Computed values

amorphous In-Ga-Zn oxide (In:Ga:Zn = 1:1:4), metal with a share of the trapped electrons at interstitial H (charge -1; with two electrons trapped on metals) by LAK ΔSCF on r2SCAN geometries (remark: not checked against measurements; a learned potential made the glass; without the cell's charged background, about 0.2 eV higher per unit of positive charge; most sites may ionize in a larger cell; most sites include a lasting rearrangement of the glass; most sites are probably less stable than at charge +1) → Zn 2p binding energy minus its mean value in the defect-free film (averaged over 15 Zn sites) -0.09 eV, lowest Zn 2p binding energy shift among 15 Zn sites with respect to the Zn average in the defect-free film -0.72 eV, Zn 2p BE shift vs. the defect-free film's Zn mean (highest of 15 sites occupied by Zn) 0.30 eV
a-Al2O3 on a-In3GaZn2O8, Zn atom (bonded to 4 O at 1.93 to 2.02 Å; 3.1 Å from the defect's centre; 0.5 Å into the amorphous In3GaZn2O8 from the interface) at an O vacancy with added NH (charge +6; 0.6 Å into the amorphous In3GaZn2O8 from the interface) in a stack by r2SCAN ΔSCF on HSE06 geometries (remark: atoms' shifts narrowly missed their lab check; one small model of the interface; includes a wider rearrangement of the stack; an unsure alignment; atoms move off their sites; the passivant doesn't stay bonded at the defect) → E_B(Zn 2p, with defect) − E_B(Zn 2p, same atom without defect) 1.53 eV
amorphous In-Zn-O with In:Zn = 1:5, Zn atom (neighbours O at 1.94, 2.02, 2.03 and 2.15 Å; nearest metal Zn at 2.84 Å; 2.38 Å from the defect) at interstitial H (charge +1; as a hydroxyl; nearest metals Zn at 2.2 Å, Zn at 2.4 Å, Zn at 2.6 Å, Zn at 2.7 Å and In at 2.8 Å) by r2SCAN ΔSCF (remark: not checked against measurements; a learned potential made the glass; without the cell's charged background, about 0.2 eV higher per unit of positive charge) → Zn 2p core-level shift (CLS) from the mean Zn binding energy in the pristine film 0.42 eV
amorphous Ga-Zn-O with Ga:Zn = 1:5, Zn atom (with a share of the trapped electrons; neighbours O at 1.94 and 2.19 Å; nearest metal Zn at 2.51 Å; 3.98 Å from the defect) at interstitial H (charge -1; as a hydroxyl; nearest metals Zn at 2.3 Å, Zn at 2.5 Å, Zn at 2.8 Å, Zn at 3.0 Å and Zn at 3.4 Å) by LAK ΔSCF on r2SCAN geometries (remark: not checked against measurements; a learned potential made the glass; metals trap two of the electrons, and in HSE06 such forms are almost never as stable as charge +1; includes a lasting rearrangement of the glass; without the cell's charged background, about 0.2 eV higher per unit of positive charge) → Zn 2p core-level shift (CLS) from the mean Zn binding energy in the pristine film 0.24 eV
amorphous 2:3:1 indium-gallium-zinc oxide, Zn atom (neighbours O at 1.92, 1.95, 2.15 and 2.44 Å; H at 1.65 Å; nearest metal In at 3.03 Å; 1.65 Å from the defect) at interstitial H (charge -1; as H on metal; nearest metals Zn at 1.6 Å, Ga at 1.7 Å, Ga at 3.2 Å, Ga at 3.5 Å and Zn at 3.6 Å) by LAK ΔSCF on r2SCAN geometries (remark: not checked against measurements; a learned potential made the glass; usually not the lowest form at this charge; without the cell's charged background, about 0.2 eV higher per unit of positive charge) → Zn 2p core-level shift (CLS) from the mean Zn binding energy in the pristine film -0.40 eV
amorphous Ga-Zn oxide (Ga:Zn = 2:1), Zn atom (neighbours O at 1.85, 1.85 and 1.95 Å; nearest metal Zn at 2.96 Å; 2.29 Å from the defect) at an O vacancy (charge +2; the missing O was bonded to 2 Ga and 1 Zn; nearest metals Ga at 2.3 Å, Zn at 2.3 Å, Ga at 2.4 Å, Ga at 3.1 Å and Ga at 3.4 Å) by r2SCAN ΔSCF (remark: not checked against measurements; a learned potential made the glass; without the cell's charged background, about 0.2 eV higher per unit of positive charge) → Zn 2p core-level shift (CLS) from the mean Zn binding energy in the pristine film 0.25 eV
amorphous 2:1:2 indium-gallium-zinc oxide, Zn atom (neighbours O at 1.89, 1.98, 1.99 and 2.09 Å; nearest metal Zn at 3.20 Å), quenched, defect-free, sample ID 6 by HSE06 ΔSCF on r2SCAN geometries (remark: not checked against measurements; a learned potential made the glass) → Zn 2p core-level shift (CLS) from the mean Zn binding energy in the pristine film -0.13 eV
amorphous In-Zn-O with In:Zn = 1:3, Zn atom (neighbours O at 1.97, 2.00 and 2.06 Å; H at 1.63 Å; nearest metal Zn at 2.89 Å; 1.63 Å from the defect) at an O vacancy with one H 3.4 Å away (charge -1; as H on metal; the missing O was bonded to 4 Zn; the metals nearest to the vacant site are In at 1.8 Å, Zn at 1.9 Å, Zn at 1.9 Å, Zn at 2.7 Å and Zn at 3.1 Å) by LAK ΔSCF on r2SCAN geometries (remark: not checked against measurements; a learned potential made the glass; it may ionize in a larger cell; metals trap two of the electrons, and in HSE06 such forms are almost never as stable as charge +1; without the cell's charged background, about 0.2 eV higher per unit of positive charge) → Zn 2p core-level shift (CLS) from the mean Zn binding energy in the pristine film 0.22 eV